Calculated properties

When In substituting for Pb in Zr5Pb3Sb in P63/mcm (1 in 12) is calculated with PBEsol, the substitution energy is 0.04 eV. When a neutral Nb vacancy (next to 12 Nb and 2 W) in Nb5W in Cmmm (24-atom cell) is calculated with r²SCAN, the density of states within about 0.4 eV of the Fermi level is 1.148 states/eV per atom.